Formula	Space group	Case	Method	Isotropic ¹⁴N hfcc [MHz]	Axial part b of the ¹⁴N hyperfine interaction (A∥ = a$_{iso}$ + 2b) [MHz]	¹⁴N nuclear quadrupole coupling constant [MHz]	Electric field gradient asymmetry parameter	Atomic spin population (Voronoi partitioning) [electrons]	Atomic s spin population ρ$_{s}$ (PAW sphere) [electrons]
β-Si3N4	P63/m	interstitial Ta, charge +2, spin 3/2, about S6 symmetry, nucleus: N with 3 Si at 1.70 to 1.74 Å, 4.47 Å from the atom with the most spin, mean of 6 alike	HSE06 hybrid DFT	0.58	0.12	-2.40	0.05	0.004	0.001